Computed values

Within DFT-HSE06, indium substituting for tin in chalcopyrite MgSnSb2 (site fraction 1/10) (remark: doubtful: the k-mesh, or the interpolation on it, may be too coarse) is found to have a computed widest gap near the Fermi level of 0.975 eV.

Nitrogen substituting for carbon in tetragonal CsCuC2 in P4_2/mmc (site fraction 1/16) was studied in GAM, where its computed widest gap near the Fermi level equals 1.693 eV and its computed gap between filled and empty levels equals 0.000 eV.

monoclinic ScNi8P2 in C2/m was studied in MACE-MPA-0 (machine-learned potential), where its formation energy equals -0.50 eV per atom.

Within PBEsol+DMFT, sulfur substituting for phosphorus (3-fold site) in trigonal RhNiP in P31m (site fraction 1/9) is found to have a largest lasting moment of a d shell in the paramagnet of 0.040 μB and a largest instantaneous moment of a d shell of 1.192 μB.

Within DFT-r2SCAN, IrPt2AgO6 in R3 is found to have an elastic constant C44 of 30.14 GPa, a Poisson's ratio (Hill average) of 0.403, a longitudinal speed of sound in a polycrystal of 4.476 km/s, a transverse speed of sound in a polycrystal of 1.805 km/s and an elastic Debye temperature of 267.6 K.

The (1 1 0) face of NaMnSi2O6 clinopyroxene (12.6 Å thick layer) was studied in DFT-HSE06, where its ionization energy equals 7.06 eV.

Nitrogen substituting for oxygen (site 1 of 4) in orthorhombic Mg7ZnO8 in Pmmm (site fraction 1/16) was studied in WC, where its net spin moment of the cell equals 1 μB and its largest spin moment on one atom equals 0.680 μB.

The (1 1 0) face of orthorhombic SrSnO3 in Cmcm (6.1 Å thick layer) was studied in DFT-HSE06, where its surface energy equals 1.03 J/m².